Computed values

K on Si's site in ZrSiO4 (I41/amd) was studied in DD-RSH-CAM (remark: a charge may not be stable), where its (1+/0) thermodynamic transition level above the valence band edge equals 2.98 eV, its (1+/0) thermodynamic transition level below the conduction band edge equals 5.02 eV, its (0/1−) thermodynamic transition level above the valence band edge equals 3.18 eV and its (0/1−) thermodynamic transition level below the conduction band edge equals 4.82 eV.
Within r²SCAN, the La–F complex (La_Hf–F_O) in polar orthorhombic HfO2 (Pca2_1, #29) (in its lowest form at each charge) (remark: not checked against measurements) is found to have a (0/2−) thermodynamic transition level above the valence band edge of 4.68 eV, a dε(0/-2)/dP, referenced to the VBM of 9 meV/GPa and a d(E_C − E_T)/dp, 0/-2 level of 2 meV/GPa.
Within HSE06, As on C's site next to interstitial C in C (Fd-3m) (charge +2, spin 1/2, about Cs symmetry, nucleus: C with 3 C at 1.52 to 1.53 Å and 1 As at 1.81 Å, 4.11 Å from the atom with the most spin) is found to have a principal ¹³C hyperfine coupling constant of smallest magnitude of 15.8 MHz, a middle principal component of the carbon-13 HFC tensor (ordered by magnitude) of 15.9 MHz, an A(¹³C) principal value (largest in magnitude) of 30.1 MHz and a core-polarization correction to the ¹³C Fermi-contact hyperfine coupling of -5.04 MHz.
a free-standing (101) slab of tetragonal (P42/nmc) ZrO2 with 6 cation layers (indexed on a 3.6 × 3.6 × 5.2 Å cell, bare, doped with 1 N for O and 1 F for O per 45 Å² cell, dopants in the second cation layer) was studied in PBEsol on r2SCAN+rVV10 geometries (remark: not checked against measurements), where its N doping energy relative to HF and NH3 as reactants and H2O as product equals 1.583 eV per N and its change in the vacuum level difference across the slab relative to the undoped slab (surface closer to the dopants minus surface farther away) equals -0.53 eV.